DFT results

Task: estimate the mBEEF result for Fe4Co3 (space group I4/mmm).
Answer: net spin moment 2.39 μ_B/atom

Q: What does r²SCAN+SOC give for UIrSb (space group F-43m)?
A: The net spin moment is 0.63 μ_B/atom.

Q: What does r2SCAN give for HgMn6Se7 (space group I-4m2)?
A: The net spin moment is 2.14 μ_B/atom.

Task: estimate the LDA result for VSe (space group P63/mmc) (+2.4% uniaxial strain along [1-100]) (remark: not the ground state).
Answer: net spin moment 1.21 μ_B/atom